We ran LAK on r²SCAN geometries on an In atom (bonded to 5 O; to 6 O without the defect; 3.53 Å from the defect) at interstitial H (charge -1; as a hydroxyl; nearest metals Zn at 2.6 Å, Zn at 2.7 Å, Zn at 2.8 Å, In at 2.9 Å and In at 3.3 Å) in InGaZnO4 quenched into the amorphous state at 270 K ps⁻¹ (remark: such values missed their lab check, which had only other elements; a learned potential made the glass; metals trap two of the electrons, and in HSE06 such forms are almost never as stable as charge +1; includes a lasting rearrangement of the glass) and found that its quadrupole coupling C_Q of ¹¹⁵In is -306 MHz.